First-principles data

With r2SCAN+U, we obtain for cubic rubidium lead copper fluoride Rb$_{4}$PbCu$_{3}$F$_{12}$ (space group Im-3m, cubic) a η$_{Q}$(Cu) of 0.00, a size of the Cu NMR quadrupolar coupling C$_{Q}$ of 153 MHz and a max. NQR freq. (Cu) of 76.7 MHz.